DFT results

Task: estimate the r2SCAN+rVV10 result for ZrTiGe2 in Pmn21.
Answer: magnetization M 0.00 μB/atom

Task: estimate the r²SCAN result for LiMgAl3P4 in Pmn21.
Answer: volume per atom 19.5 Å³ per atom

Task: estimate the r²SCAN result for YPdCu4 in F-43m.
Answer: formation energy per atom -0.35 eV/atom

Q: What does r²SCAN give for Ta2OsIr4Pd in P4/mmm?
A: The magnetization M is 0.00 μB/atom.

Q: What does r²SCAN give for Ag4SiO5 in I-4?
A: The magnetization M is 0.20 μB/atom.

Q: What does r²SCAN give for Cs2W2O7 in P21/c?
A: The magnetization M is 0.00 μB/atom.

Task: estimate the r²SCAN result for a single copper impurity atom in ReIr7 in Fm-3m.
Answer: dilute heat of solution of Cu -1.16 eV, enthalpy of solution of Cu at saturation -1.16 eV, Cu impurity relaxation volume Ω_rel -2.1 Å3 and heat of solution at saturation minus that from the element 0.00 eV

Q: What does r²SCAN give for FeGa2 in P4/mmm?
A: The bulk modulus B0 is 98 GPa.